Simulation summary

Ba4H4Se4I3Br [Cm]; hybrid DFT (HSE06) (remark: doubtful: it includes the strain energy of another functional's geometry); energy of mixing from BaHSeI and BaHSeBr in the P63mc structure 2.367 meV/atom